Computed values

## SnGe7S2Se4Te2 [I4mm, #107]
PET-OMat-S (machine-learned potential) results
E_f: -0.19 eV atom⁻¹

## Co5NiCu (11-20) surface [R3m, #160], 6.1 Å thick
r2SCAN+rVV10 results
total magnetic moment per atom: 1.46 Bohr magnetons per atom

## TiNb4Ge3 (101) surface [I4/mcm, #140], 11.2 Å thick
vdW-DF3-opt2 results
mean density of states in a window of roughly ±0.2 eV centred on E_F: 0.738 states/eV per atom

## LaHBr2 [P63/mmc], sheet, 1 layer
DFT-LDA results
theoretical direct band gap: 3.851 eV

## Cs2Al2As2O9 [P-1], Sn substituting for As, 1 in 8
GGA-PBEsol results
theoretical largest gap near E_F: 3.625 eV
theoretical electronic gap between occupied and empty levels: 0.021 eV

## CsLiMgS2 [I-4m2, #119]
r²SCAN results
direction-averaged hole mass m_h (harmonic mean): 1.621 m₀

## Sc2In3N5 [R3m], (11-20) surface, 5.2 Å film
DFT-LDA results
remark: doubtful: it includes the strain energy of another functional's geometry
γ_surf: 1.72 J m⁻²

## LaRu2Si2N [I4/mmm], (100) surface, 4.1 Å film
HSE results
WF: 4.31 eV

## Ca2CrN3 [P-1, #2]
optB86b-vdW results
theoretical direct band gap: 0.902 eV

## TiTaW2 (110) surface [F-43m, #216], 4.5 Å thick
N12 results
WF: 4.20 eV

## Ti2Nb2CN3 [C2/m]
PET-OMat-S (machine-learned potential) results
compression modulus: 262 GPa

## InGa2Al5N8 [P3m1], Cd substituting for In, 1 in 4
HSE results
theoretical largest gap near E_F: 2.400 eV
theoretical electronic gap between occupied and empty levels: 0.000 eV

## Sc2TiAs3 (110) surface [I4/mmm, #139], 10.6 Å thick
GGA-PBEsol results
WF: 4.04 eV

## Sc4ZrAg5 [P4/mmm, #123]
DFT-LDA results
remark: doubtful: it includes the strain energy of another functional's geometry
E_f: -0.25 eV atom⁻¹

## Ti2Si [P31m, #157], neutral vacant silicon site (site 2 of 2), 27 atoms/cell
r²SCAN results
mean density of states in a window of roughly ±0.4 eV centred on E_F: 0.752 states/eV per atom

## Ga4Al4N5As3 [Cm, #8], neutral gallium-on-arsenic antisite (next to 4 Ga), 32 atoms/cell
GGA-PBEsol results
mean radial displacement of the defect's first coordination shell (positive outward): -0.195 Å
largest host-atom relaxation distance: 0.789 Å